First-principles data

Compound, Method, Remark, log10 of the compensating charge concentration in cm⁻³
Zn-doped GaSb (10^17.6 cm⁻³) grown at 500 °C with an anion share of 0.55, r2SCAN, an upper limit, 12
Ta-doped WS2 (10^19 cm⁻³) grown at 900 °C with an anion share of 0.4, r2SCAN, an upper limit, 12